First-principles data

PbCdSe2 (P-6m2) by LDA → volume 31 Å³/atom
Mg4NSbCl2 (I-4m2) by LDA → volume 19 Å³/atom